With PBEsol, we obtain for trigonal ordered Hf0.5Zr1.5CAs in P3m1 an electrical resistivity at 300 K of 56.2 micro-ohm cm.
With PBEsol, we obtain for tetragonal CaPdAlSi2 in I-4m2 (remark: without LO-TO splitting) a highest-frequency Γ mode without LO–TO splitting of 449 cm^-1.
With PET-OMat-S (machine-learned potential), we obtain for tetragonal TaRu5Al4 in P4/mmm an elastic modulus C44 of 105.0 GPa, a Poisson's ratio (Voigt–Reuss–Hill average) of 0.280, a polycrystalline P-wave velocity of 6.060 km/s, a shear sound speed (polycrystalline) of 3.352 km/s and a Debye temperature (elastic) of 460.0 K.
With PBEsol, we obtain for tetragonal AgAlSiS4 in I-4 a static refractive index n(0) averaged over directions of 2.462 and a birefringence n∥ − n⊥ relative to the optic axis of -0.064.